1. amorphous In-Ga-Zn oxide (In:Ga:Zn = 5:1:6), O atom (bonded to 1 In and 3 Zn; 2.59 Å from the defect) at interstitial H (charge -1; as a hydroxyl; nearest metals Zn at 2.4 Å, In at 2.4 Å, Zn at 2.4 Å, In at 2.5 Å and Zn at 2.9 Å): r2SCAN meta-GGA (remark: not checked against measurements; a learned potential made the glass; the structure isn't a minimum in HSE06; it may ionize in a larger cell; metals trap two of the electrons, and in HSE06 such forms are almost never as stable as charge +1; without the cell's charged background, about 0.2 eV higher per unit of positive charge; with the core hole its sign may differ) initial-state O 1s binding-energy shift (relative to its element's mean in the defect-free film) -0.10 eV, initial-state O 1s binding-energy shift (relative to the same atom without the defect) 0.03 eV
2. HCN on Al/Co-terminated CoAl(110) at an initial Al adatom coverage of 14.3 × 10¹⁴ cm⁻², 0.91 nm² cell: rev-vdW-DF2 shortest bond from adsorbate C to surface Al 1.97 Å, shortest bond from adsorbate N to surface Al 1.91 Å, C-H bond length within the adsorbate 1.10 Å, C-N bond length within the adsorbate 1.44 Å
3. O vacancy plus F close to the interface between orthorhombic-phase Hf₀.₅Zr₀.₅O₂(100) and amorphous Al₂O₃, 0.0 Å into the amorphous Al2O3 from interface 1: HSE06 hybrid DFT (remark: one site in one model; shallow levels aren't counted) stable charge with the Fermi level at the VBM of orthorhombic Hf0.5Zr0.5O2 1 e, stable charge with the Fermi level at the CBM of orthorhombic Hf0.5Zr0.5O2 -1 e
4. the gas-phase protolysis HfF4 + PH3 → Hf(PH2)F3 + HF: transition-state theory with Eckart tunneling on CCSD(T)//ωB97X-D3(BJ) (remark: the same calculation in ωB97M-V missed its lab check on rates; its basis overbinds saddles with such heavy atoms, so the barrier is probably too low) log10 of the rate constant in cm³ molecule⁻¹ s⁻¹ (100 °C, high-pressure limit) -33.2, log10 of the rate constant in cm³ molecule⁻¹ s⁻¹ (200 °C, high-pressure limit) -28.8, log10 of the rate constant in cm³ molecule⁻¹ s⁻¹ (300 °C, high-pressure limit) -26.0, log10 of the rate constant in cm³ molecule⁻¹ s⁻¹ (400 °C, high-pressure limit) -24.0